A neutral Zn monovacancy (V_Zn) (site 6 of 7) in Zn7MgS7Te in P1, No. 1 (32 atoms per supercell) was studied in MS0 (remark: doubtful: the moment doesn't fit the electron count, so bands are partly filled on this k-mesh), where its total spin moment ms of the cell equals 1.106 μB and its maximum spin magnetic moment on a single atom equals 0.301 μB.
Within B3PW91, Mn substituting for Sn in rock-salt SnSe in Fm-3m (1 in 16) is found to have a total spin moment ms of the cell of 5 μB and a maximum spin magnetic moment on a single atom of 4.485 μB.
Within HSE06, Cr substituting for Ag in AgAlO2 in P63/mmc (1 in 8) is found to have a total spin moment ms of the cell of 5 μB and a maximum spin magnetic moment on a single atom of 3.515 μB.
Within PBEsol, Al at the Hg position (Al_Hg) (site 1 of 2) in ZrHg3Se2Br6 in P21/c, No. 14 (16.7% Al doping) is found to have a total spin moment ms of the cell of 1 μB and a maximum spin magnetic moment on a single atom of 0.397 μB.
Within r2SCAN+rVV10, a neutral Ga-on-Cr antisite in MgCrGaS4 in Imma (28-atom cell) is found to have a total spin moment ms of the cell of 9 μB and a maximum spin magnetic moment on a single atom of 2.872 μB.
Br at the Te position (Br_Te) in stannite ZnCu2SiTe4 (1 of 16 replaced) was studied in PBEsol (remark: doubtful: the moment doesn't fit the electron count, so bands are partly filled on this k-mesh), where its total spin moment ms of the cell equals 0.851 μB and its maximum spin magnetic moment on a single atom equals 0.210 μB.
Within vdW-DF2, a neutral F monovacancy (V_F) in strontium hexafluorogermanate in R-3, No. 148 (32 atoms per supercell) is found to have a total spin moment ms of the cell of 1 μB and a maximum spin magnetic moment on a single atom of 0.497 μB.
Within WC, a neutral Mn monovacancy (V_Mn) in MnAg2GeS4 in I-4, No. 82 (32 atoms per supercell) is found to have a total spin moment ms of the cell of 3.08 μB and a maximum spin magnetic moment on a single atom of 4.322 μB.
A neutral Ta monovacancy (V_Ta) in TaOCl2Br in C2/m, No. 12 (30 atoms per supercell) was studied in r2SCAN+rVV10, where its total spin moment ms of the cell equals 1 μB and its maximum spin magnetic moment on a single atom equals 0.188 μB.
The neutral Li interstitial (Li_i) in SrBa2B2O6 in C2/m, No. 12 (33 atoms per supercell) was studied in PBEsol (remark: doubtful: the cell isn't fully relaxed), where its total spin moment ms of the cell equals 0.925 μB and its maximum spin magnetic moment on a single atom equals 0.058 μB.
H at the O position (H_O) (4-fold site) in monoclinic yttrium niobate (1 of 16 replaced) was studied in BEEF-vdW, where its total spin moment ms of the cell equals 1 μB and its maximum spin magnetic moment on a single atom equals 0.604 μB.
Ni substituting for In (site 2 of 2) in γ-InSe in R3m (1 in 14) was studied in rVV10 (remark: doubtful: the moment doesn't fit the electron count, so bands are partly filled on this k-mesh), where its total spin moment ms of the cell equals 1.25 μB and its maximum spin magnetic moment on a single atom equals 0.782 μB.
Within vdW-DF-C09, P at the Mg position (P_Mg) in antifluorite magnesium germanide (1 of 16 replaced) (remark: doubtful) is found to have a total spin moment ms of the cell of 0.333 μB and a maximum spin magnetic moment on a single atom of 0.108 μB.
Within vdW-DF2, Cl at the O position (Cl_O) (site 2 of 2) in LaSi2TaO8 in I-4, No. 82 (1 of 32 replaced) is found to have a total spin moment ms of the cell of 1.001 μB and a maximum spin magnetic moment on a single atom of 0.505 μB.
Within PBEsol, Co at the Cu position (Co_Cu) in AlCu2Ti3 in P4/mmm, No. 123 (1 of 8 replaced) (remark: doubtful) is found to have a total spin moment ms of the cell of 0.655 μB.
Within r2SCAN, Zr substituting for V in BaMgAg2V2O8 in P-3 (25% Zr) is found to have a total spin moment ms of the cell of 1 μB and a maximum spin magnetic moment on a single atom of 0.312 μB.
Within HSE06, a neutral Bi monovacancy (V_Bi) (site 3 of 3) in bismuth sulfide in P-1, No. 2 (30 atoms per supercell) (remark: doubtful) is found to have a total spin moment ms of the cell of 0.000 μB and a maximum spin magnetic moment on a single atom of 0.000 μB.
Sn at the As position (Sn_As) in AsNbO4 in P-1, No. 2 (1 of 6 replaced) was studied in r2SCAN, where its total spin moment ms of the cell equals 1 μB and its maximum spin magnetic moment on a single atom equals 0.137 μB.
Sb at the Mg position (Sb_Mg) in MgBa2H6 in Fm-3m, No. 225 (1 of 8 replaced) was studied in PBEsol, where its total spin moment ms of the cell equals 0.926 μB and its maximum spin magnetic moment on a single atom equals 0.063 μB.
Within PBEsol+SOC, Ag at the Mg position (Ag_Mg) in La2MgGeO6 in R-3, No. 148 (1 of 4 replaced) is found to have a total spin moment ms of the cell of 0.984 μB, a maximum spin magnetic moment on a single atom of 0.409 μB and a largest single-atom μ_orb (magnitude) of 0.079 μB.
Within r2SCAN+rVV10, Bi at the Hf position (Bi_Hf) (next to 6 Se) in a sheet of Zr2Hf3S4Se6 (1 of 6 replaced) (remark: doubtful: the moment doesn't fit the electron count, so bands are partly filled on this k-mesh) is found to have a total spin moment ms of the cell of 0.667 μB and a maximum spin magnetic moment on a single atom of 0.108 μB.
Within r2SCAN, a neutral Hg vacancy in BaHgSnS4 in Ama2 (28-atom cell) is found to have a total spin moment ms of the cell of 1.917 μB and a maximum spin magnetic moment on a single atom of 0.382 μB.
Ni at the Cu position (Ni_Cu) in Cu2BaO2 in I41/amd, No. 141 (1 of 12 replaced) was studied in PBEsol+SOC, where its total spin moment ms of the cell equals 0.993 μB, its maximum spin magnetic moment on a single atom equals 0.758 μB and its largest single-atom μ_orb (magnitude) equals 0.194 μB.
Within r2SCAN+D3(BJ)-ATM, Sb at the Te position (Sb_Te) (next to 1 Ba, 2 Ca and 3 Sr) in CaSr2BaTe4 in P2/m, No. 10 (1 of 16 replaced) is found to have a total spin moment ms of the cell of 1 μB and a maximum spin magnetic moment on a single atom of 0.527 μB.